We ran r2SCAN ΔSCF on r2SCAN+rVV10 geometries on a surface W atom (bonded to 10 W, and to Cl and Si of the adsorbate; 0.1 Å above the adsorbate-free surface's top heavy atom; one of 2 alike) beside the adsorbed product of the step SiCl4 → SiCl3* + Cl* on clean W(110) (surface coverage 0.88 nm⁻²) (remark: its lab check passed, but had no case like this; the product may have lower forms) and found that its E_B(W 4f7/2) (E_F = 0, calibrated to one experimental line) is 31.31 eV, its W 4f7/2 binding energy shift relative to the substrate peak is -0.08 eV, its W 4f7/2 CLS in the initial-state approximation, relative to the substrate peak is 0.08 eV and its final-state (screening) contribution to the W 4f7/2 binding energy shift from the substrate line is -0.16 eV.